YBi3O6 in R3, no. 146 was studied in r2SCAN meta-GGA, where its net moment equals 0.00 μB per atom.

Sc3SiB4 in Pmmm, no. 47 was studied in r2SCAN meta-GGA, where its net moment equals 0.00 μB per atom.

Within HSE06 hybrid DFT, Bi4(TeO3)4ICl3 in P1 is found to have a net moment of 0.00 μB per atom.

Within r2SCAN meta-GGA, Mg2CdAs2 in P-3m1, no. 164 is found to have a net moment of 0.00 μB per atom.

Bi7Cu11Sb5S23 in Pm, no. 6 was studied in r2SCAN meta-GGA, where its net moment equals 0.00 μB per atom.

Within DFT (PBEsol), Ti5Ge3 in I4/mcm is found to have a net moment of 0.00 μB per atom.

Within r2SCAN meta-GGA, monoclinic CeNbO4 (remark: the magnetic order is undecided) is found to have a net moment of 0.17 μB per atom.

Within r2SCAN meta-GGA, NiCrO2 in P21/m, no. 11 (remark: the magnetic order is undecided) is found to have a net moment of 0.00 μB per atom.

Na3Sr2TaO6 in C2/m, no. 12 was studied in r2SCAN meta-GGA, where its net moment equals 0.00 μB per atom.

Within r2SCAN+D4, Ti2Sb3S4 in P21/m is found to have a net moment of 0.00 μB per atom.

Within r2SCAN meta-GGA, SrBe2As2 in I4/mmm, no. 139 is found to have a net moment of 0.00 μB per atom.

Within r2SCAN meta-GGA, NaPdF3 in Pnma, no. 62 is found to have a net moment of 0.00 μB per atom.

Within r2SCAN+rVV10, Sc2VO5 in Cmc21, no. 36 (remark: the magnetic order is undecided) is found to have a net moment of 0.12 μB per atom.

Nd4Si2O7Te2Se in I41/amd, no. 141 was studied in r2SCAN meta-GGA (remark: 4f moments left out), where its net moment equals 0.00 μB per atom.

Within r2SCAN meta-GGA, Hf7Ir2Te2 in Imm2, no. 44 is found to have a net moment of 0.00 μB per atom.

Cu3PtAl4Te8 in P-4 was studied in r2SCAN+rVV10, where its net moment equals 0.00 μB per atom.